Computed values

Crystal; Symmetry; Method; Remark; Result
tetragonal Zr₄PdAg; #97; HSE; -; lowest ω_opt(Γ) (< 0 if imaginary) 100.1 cm^-1
orthorhombic MgB₂O₄ (magnesium metaborate); #66; HSE; doubtful; hole effective mass (harmonic mean over directions) 1.078 m₀